[r²SCAN+rVV10 on rescaled r²SCAN geometries] W [#229], Cl at an interstitial site (Cl_{i}), in 1 bar HCl + 1 bar H2, provided no compound precipitates (remark: not checked against measurements): log10 of the solubility in Cl atoms per host atom (100 °C) = -130.4, log10 of the solubility in Cl atoms per host atom (400 °C) = -74.5, log10 of the solubility in Cl atoms per host atom (800 °C) = -48.5
[DFT (r2SCAN)] Al3Sc [Pm-3m], interstitial Cl, under 1 bar of Cl2, if no compound forms (remark: not checked against measurements): log10 of the solubility in Cl atoms per host atom (100 °C) = -49.0, log10 of the solubility in Cl atoms per host atom (400 °C) = -28.7, log10 of the solubility in Cl atoms per host atom (800 °C) = -19.2
[DFT (r2SCAN)] Rh [#225], Cl at an interstitial site (Cl_{i}), in 1 bar HCl + 1 bar H2, provided no compound precipitates (remark: not checked against measurements; the small cell strains the interstitial, raising its energy): log10 of the solubility in Cl atoms per host atom (100 °C) = -90.2, log10 of the solubility in Cl atoms per host atom (400 °C) = -52.5, log10 of the solubility in Cl atoms per host atom (800 °C) = -34.9
[r²SCAN on rescaled RPBE geometries] Ni [Fm-3m], Cl trapped at a vacancy, ferromagnetic, vacancies in equilibrium, under 1 bar each of HCl and H2, if no compound forms (remark: not checked against measurements; this functional tends to overestimate metals' moments): log10 of the solubility in Cl atoms per host atom (100 °C) = -48.7, log10 of the solubility in Cl atoms per host atom (400 °C) = -28.4, log10 of the solubility in Cl atoms per host atom (800 °C) = -18.9
[r²SCAN+rVV10 on rescaled r²SCAN geometries] Ta [#229], Cl at an interstitial site (Cl_{i}), in 1 bar HCl + 1 bar H2, provided no compound precipitates (remark: not checked against measurements): log10 of the solubility in Cl atoms per host atom (100 °C) = -35.6, log10 of the solubility in Cl atoms per host atom (400 °C) = -21.9, log10 of the solubility in Cl atoms per host atom (800 °C) = -15.5
[RPBE on rescaled r²SCAN geometries] Mo [Im-3m], Cl trapped at a vacancy, vacancies in equilibrium, under 1 bar of Cl2, if no compound forms (remark: not checked against measurements): log10 of the solubility in Cl atoms per host atom (100 °C) = -48.8, log10 of the solubility in Cl atoms per host atom (400 °C) = -28.6, log10 of the solubility in Cl atoms per host atom (800 °C) = -19.2
[RPBE on rescaled r²SCAN geometries] Ir [#225], Cl at an interstitial site (Cl_{i}), 1 bar Cl2 atmosphere, in the absence of compound formation (remark: not checked against measurements; the small cell strains the interstitial, raising its energy): log10 of the solubility in Cl atoms per host atom (100 °C) = -117.1, log10 of the solubility in Cl atoms per host atom (400 °C) = -67.2, log10 of the solubility in Cl atoms per host atom (800 °C) = -44.0
[PBEsol on rescaled r²SCAN geometries] intermetallic Mo3Al [#223], Cl at an interstitial site (Cl_{i}), in 1 bar HCl + 1 bar H2, provided no compound precipitates (remark: not checked against measurements): log10 of the solubility in Cl atoms per host atom (100 °C) = -99.2, log10 of the solubility in Cl atoms per host atom (400 °C) = -57.4, log10 of the solubility in Cl atoms per host atom (800 °C) = -37.9